With DFT (PBEsol), we obtain for polar orthorhombic (Pca21) Hf0.5Zr0.5O2 with Ti on 9.38% of the cation sites (zero stress, one Zr15Hf14Ti3O64 SQS supercell, best unconstrained minimum-energy path found for switching 32 f.u.) (remark: not checked against measurements; may be too low; the saddle is unconfirmed) a polarization switching barrier of 32.8 meV per formula unit. Calculations on Pca2₁ Hf0.5Zr0.5O2 with 6.25% Al on cation sites, compensated by vacancies on 1.56% of O sites ((111) layer under equibiaxial strain of -1%, one Hf15Zr15Al2O63 special quasi-random cell, domain-wall-free switching through Pbcm with oxygen displaced across the cation layers) with DFT (PBEsol) (remark: not checked against measurements) yield a polarization switching barrier of 134.3 meV per formula unit, an energy difference between the reversed and initial states at fixed dopant positions of 8.8 meV per formula unit and a spontaneous polarisation along c, taken as half the switched charge of 71.3 μC cm⁻².